{"compound": "V₃Cr₂Au", "space_group": "No. 123", "method": "r2SCAN meta-GGA", "spin-wave stiffness [meV Å²]": 3250, "exchange stiffness [pJ/m]": 25}
{"compound": "Sc₂Co₃Si", "space_group": "No. 166", "method": "r2SCAN meta-GGA", "spin-wave stiffness [meV Å²]": 893, "exchange stiffness [pJ/m]": 12}
{"compound": "SrCo₂AsP", "space_group": "No. 107", "method": "r2SCAN meta-GGA", "spin-wave stiffness [meV Å²]": 614, "exchange stiffness [pJ/m]": 3.3}
{"compound": "NaCr₅Se₈", "space_group": "No. 12", "method": "r2SCAN meta-GGA", "spin-wave stiffness [meV Å²]": 65, "exchange stiffness [pJ/m]": 1.3}
{"compound": "Ba₂SrTaO₆", "space_group": "No. 12", "method": "r2SCAN meta-GGA", "spin-wave stiffness [meV Å²]": 646, "exchange stiffness [pJ/m]": 1.6}
{"compound": "Ba₃Ru₂O₇", "space_group": "No. 65", "method": "r2SCAN meta-GGA", "spin-wave stiffness [meV Å²]": 84, "exchange stiffness [pJ/m]": 0.80}
{"compound": "Co₂GaGe", "space_group": "No. 123", "method": "r2SCAN meta-GGA", "spin-wave stiffness [meV Å²]": 972, "exchange stiffness [pJ/m]": 12}
{"compound": "SrScRuO₆", "space_group": "No. 149", "method": "r2SCAN meta-GGA", "spin-wave stiffness [meV Å²]": 514, "exchange stiffness [pJ/m]": 1.6}
{"compound": "MnCr₂SbO₈", "space_group": "No. 65", "method": "r2SCAN meta-GGA", "spin-wave stiffness [meV Å²]": 409, "exchange stiffness [pJ/m]": 2.7}
{"compound": "Li5PtO5", "space_group": "C2/m", "method": "r2SCAN meta-GGA", "spin-wave stiffness [meV Å²]": 236, "exchange stiffness [pJ/m]": 0.91}
{"compound": "Cs₃Rb₂IrO₆", "space_group": "No. 12", "method": "r2SCAN meta-GGA", "spin-wave stiffness [meV Å²]": 102, "exchange stiffness [pJ/m]": 0.33}
{"compound": "Ba₂LaIrO₆", "space_group": "No. 12", "method": "r2SCAN meta-GGA", "spin-wave stiffness [meV Å²]": 441, "exchange stiffness [pJ/m]": 2.2}
{"compound": "K2CrAs2", "space_group": "Ibam", "method": "r2SCAN meta-GGA", "spin-wave stiffness [meV Å²]": 253, "exchange stiffness [pJ/m]": 1.4}
{"compound": "LaScRuO₆", "space_group": "No. 149", "method": "r2SCAN meta-GGA", "spin-wave stiffness [meV Å²]": 394, "exchange stiffness [pJ/m]": 2.6}